First-principles data

[DFT-r2SCAN] IrGd6O12 (#148): number of electrons in occupied 2p states per O atom = 4.9, band center ε_2p − E_VBM of occupied O states = -2.10 eV
[DFT-HSE06] Cr2(SO4)3 (R-3): calculated energy band gap = 4.80 eV
[r²SCAN+U] Mo2AcSrO8 (#119): DOS effective mass md* of the conduction band = 6.0 m0, effective conduction band density of states (300 K) = 3.7e+20 cm⁻³, separation between the lowest conduction band and the next one of the same spin = 0.02 eV, effective hole mass = 8.7 m0, DOS effective mass m*_DOS (holes) = 6.6 m0, NV (300 K) = 4.3e+20 cm⁻³
[DFT-r2SCAN] NiCu (I41/amd): nickel site moment = 0.53 μ_B